Computed values

rhombohedral ZrTaCSi (#160) | MACE-MPA-0 (machine-learned potential) | atomic volume 15.0 Å3/atom